monoclinic CoGePt5Si2 (Pm), +1% biaxial strain in the (001) plane; MACE-MPA-0 (machine-learned potential); strain energy per atom 1.935 meV/atom; average in-plane stress (σ_xx + σ_yy)/2 (tensile > 0) 2.099 GPa
monoclinic ordered Ga0.8Al0.2P (Cm), +1% biaxial strain in the (001) plane; GFN1-xTB (tight binding); strain energy per atom 1.701 meV/atom; average in-plane stress (σ_xx + σ_yy)/2 (tensile > 0) 1.212 GPa
orthorhombic BaO2SV (Pmm2), +2.25% uniaxial strain along [010]; PBE (remark: doubtful); strain energy per atom 2.176 meV/atom
monoclinic As2Ga2Sr (P21/c), -3% biaxial strain in the (001) plane, other dimensions held; MACE-MPA-0 (machine-learned potential); strain energy per atom 12.77 meV/atom; average in-plane stress (σ_xx + σ_yy)/2 (tensile > 0) -2.895 GPa
trigonal Br2Ge3I4 (P-3m1), -2% biaxial strain in the (0001) plane; optB88-vdW; strain energy per atom 4.190 meV/atom; average in-plane stress (σ_xx + σ_yy)/2 (tensile > 0) -0.977 GPa
orthorhombic CoCuNiPt (Pmmm), +1.5% biaxial strain in the (100) plane; EAM (force field); strain energy per atom 2.341 meV/atom; average in-plane stress (σ_xx + σ_yy)/2 (tensile > 0) 2.047 GPa
monoclinic C6CrTa3V2 (C2/m), +1.6% biaxial strain in the (100) plane; PET-OMat-S (machine-learned potential); strain energy per atom 8.427 meV/atom; average in-plane stress (σ_xx + σ_yy)/2 (tensile > 0) 8.109 GPa
orthorhombic ordered W0.5Mo0.5O3 (Pmm2), +0.75% uniaxial strain along [001]; LDA; strain energy per atom 0.572 meV/atom; uniaxial stress (tension positive) 1.702 GPa
Ta2N2PCl (Pc), -1% biaxial strain in the (010) plane; PET-MAD-S 1.6 (machine-learned potential); strain energy per atom 2.565 meV/atom; average in-plane stress (σ_xx + σ_yy)/2 (tensile > 0) -2.961 GPa
ordered W0.5Mo0.5Se2, two-dimensional crystal, -2.4% biaxial strain in its plane; GFN1-xTB (tight binding); strain energy per atom 12.84 meV/atom; mean in-plane 2D stress (positive = tensile) -2.831 N/m
orthorhombic ordered Hf0.5Ti0.5VO4 (Imm2), -0.8% biaxial strain in the (001) plane; PET-OMat-S (machine-learned potential); strain energy per atom 1.468 meV/atom; average in-plane stress (σ_xx + σ_yy)/2 (tensile > 0) -2.774 GPa
rhombohedral NaS2Yb (R-3m), +2% uniaxial strain along [0001]; PBEsol (remark: 4f levels left out); strain energy per atom 1.565 meV/atom; uniaxial stress (tension positive) 1.303 GPa
tetragonal C2TaV (I41/amd), +2% uniaxial strain along [100], other dimensions held; PET-OMat-S (machine-learned potential); strain energy per atom 7.071 meV/atom; uniaxial stress (tension positive) 10.72 GPa
rhombohedral O4Y2Zn (R3m), -1.5% biaxial strain in the (11-20) plane; PBE; strain energy per atom 3.198 meV/atom; average in-plane stress (σ_xx + σ_yy)/2 (tensile > 0) -2.127 GPa
T2-B2SiV5, +2% biaxial strain in the (001) plane; PET-OMat-S (machine-learned potential); strain energy per atom 13.17 meV/atom; average in-plane stress (σ_xx + σ_yy)/2 (tensile > 0) 9.155 GPa
InGaSb2 (P3m1), -2% biaxial strain in the (10-10) plane; PET-MAD-S 1.6 (machine-learned potential); strain energy per atom 7.206 meV/atom; average in-plane stress (σ_xx + σ_yy)/2 (tensile > 0) -1.882 GPa